Task: estimate the HSE06 result for PbBiO2I in I4mm.
Answer: calculated direct band gap 3.09 eV

Task: estimate the HSE06 result for CeThO4 in P4/mmm, tetragonal.
Answer: calculated direct band gap 3.40 eV

Q: What does rev-vdW-DF2 give for LiSbS2 in Fdd2, orthorhombic?
A: The calculated direct band gap is 0.47 eV.

Q: What does HSE06 give for Cs2TiO2F2 in Fmm2?
A: The calculated direct band gap is 5.33 eV.